First-principles data

When a kink in the step along [010] on the (100) surface of titanium nitride (space group Fm-3m) (unreconstructed, from the vicinal (21 -1 5) surface with kinks 10.5 Å apart and terraces 8.8 Å wide, mean of its two sorts of kink) is calculated with LDA on rescaled PBEsol geometries (remark: the same calculation in r2SCAN+rVV10 missed its lab check), the kink energy is 596 meV.